Computed values

Crystal; Symmetry; System; Functional; Remark; Result
near-interface Zn_Si in an a-SiO2/a-InGaZnO4 stack; -; site in the amorphous SiO2 film, 1.0 Å off interface 1, CN = 4 (O); TASK; "one site in one model; a metastable level in HSE06; includes a wider rearrangement of the stack; involves a charge at which the stack's own anions bond to each other; not converged with the cell's size; the same calculation in HSE06 missed its lab check"; +1/0 trap level above the valence band edge of amorphous InGaZnO4 1.46 eV
subsurface N interstitial at the Mo(321) stepped surface; -; least strongly bound atom of the N adlayer (5.4 nm⁻², 3 per cell), lowest-energy site at a depth of 2.15 to 4.3 Å, other adatoms remaining on the surface; r2SCAN+rVV10 on rescaled rev-vdW-DF2 geometries; "the same calculation in rev-vdW-DF2 missed its lab check on pure metals; a whole plane shifted sideways, so it may depend on the slab's size"; relative energy (on-surface nitrogen taken as zero) 1.79 eV
single Cl-for-O substitution in an amorphous oxide with cation composition In:Ga:Zn = 5:1:3; -; first shell of the O site before the defect is introduced: Zn at 2.10 Å, In at 2.10, 2.12 and 2.33 Å; r²SCAN; "a learned potential made the glass; not checked against measurements; one site in one model; includes a lasting rearrangement of the glass"; Fermi level, counted upwards from the conduction band minimum, at which the ion takes two electrons and parts into a neutral O vacancy and a distant ion (charge +1) 1.15 eV
5-fold site of α-AlF3(01-12); -; ligand transfer F* + HCl → Cl* + HF, which hands Cl to a top Al atom (originally bonded to 5 F), 1.92 nm² supercell; RPBE//r2SCAN+rVV10; "not checked against measurements; the ligand ends on another atom"; energy of reaction between the separated reactants and the separated products 0.42 eV
ZnTe; F-43m; vacancy of Zn next to interstitial H, charge -1, C3v symmetry, local vibrational mode: the 2nd highest of 2, a bend or wag of H across its bond to Te, 2-fold degenerate; RPBE at r2SCAN's lattice; -; harmonic frequency calculated in the 64-atom host supercell with one k-point 389 cm-1
amorphous indium-gallium oxide (3:1 In:Ga); -; "Ga atom (bonded to 4 O; to 5 O without the defect; 2.29 Å from the defect) at an O vacancy (charge +2; the missing O was bonded to 2 In and 2 Ga; nearest metals Ga at 2.2 Å, Ga at 2.3 Å, In at 2.3 Å, In at 2.4 Å and Ga at 3.6 Å)"; r²SCAN; "not checked against measurements; a learned potential made the glass; without the cell's charged background, about 0.2 eV higher per unit of positive charge; with the core hole its sign may differ"; "initial-state Ga 1s core-level binding energy shift relative to the Ga average in the defect-free film 0.01 eV; initial-state contribution to the Ga 1s binding energy shift, referenced to the same atom with no defect present 0.24 eV"
yttrium and gadolinium co-doped monoclinic ZrO2 (P21/c) on 3.12% and 3.12% of cation sites respectively, with 1.56% of O sites vacant for charge compensation; -; fully relaxed, single Zr30YGdO63 SQS; r²SCAN; not checked against measurements; "shortest cell edge in the pseudocubic setting 5.190 Å; second-longest pseudocubic lattice parameter 5.231 Å; longest pseudocubic lattice constant 5.356 Å"
amorphous SiO2 (1.4 free OH per nm²); -; reaction Si(OCH3)3* + CH3OH(g) → Si(OCH3)4* + H* (on O) at a top Si atom (originally bonded to 4 O), 1.45 nm² supercell; rev-vdW-DF2//r2SCAN+rVV10; "not checked against measurements; a state may be metastable; another Si also takes a fifth neighbour, which the equation doesn't show; one patch of a glass that a learned potential made; the site is in a strained three-membered ring; the surface is metastable, as it has a lower form"; ΔE_uptake of the ligand -0.38 eV
amorphous phase of In-Ga-Zn-O with 4:1:1 cation stoichiometry; -; "O atom (bonded to 1 In, 1 Ga and 1 Zn; to 2 In, 1 Ga and 1 Zn without the defect; 1.89 Å from the defect) at interstitial H (charge -1; as a hydroxyl; nearest metals In at 2.4 Å, Ga at 2.5 Å, In at 2.5 Å, In at 2.6 Å and Zn at 2.7 Å)"; LAK on r2SCAN geometries; "such values missed their lab check; a learned potential made the glass; it may ionize in a larger cell; metals trap two of the electrons, and in HSE06 such forms are almost never as stable as charge +1; includes a lasting rearrangement of the glass"; C_Q(¹⁷O) 4.19 MHz
V-doped (10-12)[1-210] symmetric tilt GB in hcp Ru; -; one solute per 0.69 nm² of GB, occupying the Ru site that is most compressed; r²SCAN; this method missed its lab check; segregation energy relative to a substitutional site in bulk Ru (negative = favorable segregation) -0.42 eV
polar orthorhombic (Pca21) ZrO2 with In on 6.25% of the cation sites and compensating vacancies on 1.56% of the O sites; -; (001) film at -2% biaxial strain, one quasi-random Zr30In2O63 cell, uniform polarization reversal through the tetragonal structure; r²SCAN; not checked against measurements; "ferroelectric switching barrier 31.1 meV per formula unit; E_reversed − E_initial (dopants fixed in place) -0.9 meV per formula unit; P_sp (half the switching charge along c) 54.3 μC/cm2"
diffusion of the interstitial N in bulk C11b MoSi2; -; -; r²SCAN; not checked against measurements; barrier to migration 0.96 eV
MgO in the rock-salt structure with Be occupying 5 of the 16 Mg sites in the cell; -; SG P1, 1 SQS cell, unstressed, pc axes a ≤ b ≤ c; r2SCAN+rVV10; this method missed its lab check; "soft-mode dielectric strength normalised to the sum over all polar phonons (E ∥ b) 0.19; soft-mode share of the c-axis lattice permittivity 0.11"
4H-SiC; -; Be on the Si site, 4H polytype, charge -2, C3v symmetry, local vibrational mode: the highest of 3, mostly of atoms other than the defect's Be, in a phonon gap; r²SCAN; its lab check passed, but had no case like this; harmonic frequency ω 700 cm-1
aqueous HF2⁻ cleaving the Si-Si bond of SiF3-SiH2PH2 (phosphorus-doped Si, cluster model); -; 3 additional explicit water molecules, 1 M etchant, associative mechanism; DLPNO-CCSD(T)/CBS//B3LYP-D4 plus ωB97M-V/SMD solvation; "this method missed its lab check; no saddle was found, so a constrained structure stands in for it"; ΔG of TS1 for Si-F bond formation at 25 °C with respect to the separate reactants 30.3 kJ mol⁻¹
gas-phase adduct of HfI4 with CH3SH preceding protonolysis to Hf(CH3S)I3 and HI; -; spin multiplicity 1; PW6B95-D3(BJ)//ωB97X-D3(BJ); not checked against measurements; H(298 K) − ΣH(free reactants, 298 K) -59.5 kJ mol⁻¹
Cu monomer at an A step (square microfacet) on Au(111); -; -; transition-state theory on r2SCAN+rVV10; "this method missed its lab check on barriers; the prefactor is assumed, and may be tenfold off"; "exchange rate per path for step descent at 25 °C 1.3e+10 s⁻¹; exchange rate per path for step descent at 100 °C 3.7e+10 s⁻¹"
single Ga atom on free-standing monolayer 1H-MoSe2 with a single Mo vacancy; -; -; rev-vdW-DF2 on r2SCAN+rVV10 geometries; the same calculation in r2SCAN+rVV10 missed its lab check; "E_b at the lowest-energy site, relative to the free atom (positive = bound) 4.49 eV; most favourable site energy, adatom on the perfect sheet taken as zero -3.37 eV"
vacancy on the Si site near the interface of SiO2 and relaxed Si0.5Ge0.5 (001); -; 8.9 Å from interface 2 on the Si0.5Ge0.5 side, at a site with 2 Ge and 2 Si nearest neighbours; HSE; "one site in one model; not converged with the cell's size; this method missed its lab check; includes rebonding"; "E_T,vert(-1→-2) − E_V(Si0.5Ge0.5) 0.74 eV; reorganization energy in the final charge state, q = -1 → -2 0.23 eV; E_T,vert(-2→-1) − E_V(Si0.5Ge0.5) 0.30 eV; reorganization energy in the final charge state, q = -2 → -1 0.21 eV; mass-weighted displacement ΔQ between charge states -1 and -2 10.5 amu^½ Å"
product complex of the gas-phase abstraction Co(acac)2 + OH → Co(CH3C(O)CHC(CH2)O)(acac) + H2O; -; "quintet; acac: acetylacetonate"; ωB97X-D3(BJ); -; "r(C–H) of the scissile bond 3.70 Å; Mayer bond order for the carbon–hydrogen bond that undergoes cleavage in the reaction 0.00; O–H distance (bond formed in the reaction) 0.97 Å; O-H Mayer bond order (bond formed by the reaction) 0.97"
SrTiO3(001) (tetragonal, TiO2-terminated), bare before adsorption of 9.9 HCl per nm²; -; removal of one surface atom as TiCl4(g), 1.21 nm² supercell; r2SCAN+rVV10; "not checked against measurements; a rebuilt layer, which a real surface needn't reach; an upper bound"; E_removal (easiest site found, any ligands from the surface) 3.82 eV
ordered AlSb0.75As0.25; P-43m; Gd on the Al site, ordered phase of the alloy, optimal growth conditions for incorporation, chemical potentials of -2.43 eV (Gd) and 0 eV (Al) relative to their elemental references; r2SCAN+rVV10 with HSE06 band edges; "not converged with the cell's size; the guest's 4f shell is frozen; not checked against measurements"; formation energy at the VBM for charge state +1 2.38 eV
substitution step from [Sb(OH)6]⁻ to [Sb(H2PO4)(OH)5]⁻ in water (H3PO4 consumed, H2O released); -; ligand, in any protonation state: phosphate; r2SCAN-D4/SMD//B3LYP-D4 with 12 explicit outer waters; not checked against measurements, and ωB97M-V/SMD's mean absolute error on binding constants is 2.5 log units; log_10 K (25 °C) -0.9
anatase TiO2; -; Mn on the Ti site, charge -2, spin 5/2, about D2d symmetry, nucleus: O with 2 Ti at 1.86 to 1.87 Å and 1 Mn at 2.19 Å, 2.19 Å from the atom with the most spin, mean of 2 alike; PBEsol on HSE06 geometries; the sign means little, as η is near 1; ¹⁷O NQCC 0.94 MHz
p(2×2) buckled-dimer reconstruction of clean Ge(100); -; band of the skeletal bend at Ge bonded to three Ge and N (one mode per cell) at the reacting site after the step Hf(NEtMe)4 → Hf(NEtMe)3* + NEtMe*, 1.3 nm² surface cell; r2SCAN+rVV10; "not checked against measurements; the product may have lower forms"; infrared intensity per cell for polarization perpendicular to the surface 0.5 km/mol
HfSiO4; I41/amd; Mn on the Hf site, charge +1, spin 2, about Cs symmetry, nucleus: Hf with 8 O at 2.06 to 2.38 Å, 3.9 Å from the atom with the most spin; DD-PBE0 on HSE06 geometries; the ground state is unsure; local spin population from Voronoi analysis -0.009 electrons
amorphous indium-zinc oxide (5:1 In:Zn); -; "Zn atom (bonded to 4 O and 1 H; to 4 O without the defect; 1.85 Å from the defect) at interstitial H (charge -1; as H on metal; nearest metals In at 1.8 Å, Zn at 1.9 Å, In at 2.8 Å, Zn at 2.9 Å and In at 2.9 Å)"; LAK on r2SCAN geometries; "such values missed their lab check; a learned potential made the glass; usually not the lowest form at this charge"; electric quadrupole interaction constant C_Q(⁶⁷Zn) -15.2 MHz
hexagonal La2O3; -; Pd_i diffusion, path: the lowest for long-range travel within one plane, charge 0; HSE; not checked against measurements; activation barrier for hopping 0.11 eV
amorphous indium-gallium oxide (2:1 In:Ga); -; "O atom (bonded to 3 In and 1 Ga; 2.89 Å from the defect) at an O vacancy holding one H (charge -1; as H on metal; the missing O was bonded to 4 In; nearest metals In at 2.1 Å, In at 2.2 Å, In at 2.3 Å, In at 2.4 Å and Ga at 2.7 Å)"; LAK on r2SCAN geometries; "such values missed their lab check; a learned potential made the glass; it may ionize in a larger cell; metals trap two of the electrons, and in HSE06 such forms are almost never as stable as charge +1"; C_Q(¹⁷O) -2.46 MHz
elementary step CHCHO* + * → HCO* + CH* on Rh(100); -; -; rev-vdW-DF2; -; "breaking C–C bond length in the transition state 1.71 Å; magnitude of the imaginary frequency at the transition state in the rigid-slab approximation 404 cm-1; net Bader charge of the adsorbate at the transition state -0.64 e; ZPE correction to the forward barrier -0.12 eV"
C2H6* → 2 CH3* on Si-terminated Mo5Si3(110); -; -; harmonic transition-state theory on RPBE//rev-vdW-DF2; -; "log10 of the backward rate constant in site⁻¹ s⁻¹ at 300 °C and unit coverages -4.8; log₁₀ of the surface reaction probability per collision from the gas phase at 300 °C -23.5"
aqueous SiH(OH)2-SiH3 + H2O reaction assisted by H3PO4 (Si–Si cleavage in a cluster model of silicon); -; microsolvated by 3 additional H2O, c(etchant) = 1 mol/L, direct path without an adduct; r2SCAN-D4/SMD//B3LYP-D4; this method missed its lab check; "ΔG_RC relative to isolated reactants (T = 25 °C) 11.2 kJ mol⁻¹; free-energy barrier from the separated reactants for Si–O bond formation and Si–Si bond cleavage with 2 hydrogen transfers at 25 °C 94.0 kJ mol⁻¹; Gibbs energy ΔG of the post-reactive complex relative to the reactants at infinite separation (25 °C) -96.1 kJ mol⁻¹"